{"formula": "monoclinic TlAuCl4", "sg": "C2/m", "xc": "HSE06", "effective mass of electrons [m₀]": 0.88}
{"formula": "rhombohedral CB4Cl6O", "sg": "R3m", "case": "+4.5% shear strain between [0001] and [11-20]", "xc": "rev-vdW-DF2", "remark": "doubtful: the result may have an error that comes from the set-up or the analysis", "effective mass of electrons [m₀]": 3.00}
{"formula": "orthorhombic SnWO4", "xc": "r2SCAN", "effective mass of electrons [m₀]": 2.63}
{"formula": "hexagonal BeRbP", "sg": "P63/mmc", "xc": "revTPSS", "effective mass of electrons [m₀]": 0.36}